{"formula": "a free-standing (111) film of 3 cation layers cut from polar orthorhombic (Pca21) ZrO2", "case": "polar axis c, 1×2 cell, with 1 × (O²⁻ added on the positive face and O²⁻ taken off on the negative face) per 92 Å² cell", "xc": "HSE06 on r2SCAN+rVV10 geometries", "remark": "this method missed its lab check; the k-mesh can miss a band edge", "bulk-based ionization potential (IP) of the positive polar face [eV]": 7.95, "depth of the bulk valence band maximum below the vacuum level of the negative polar face [eV]": 7.80}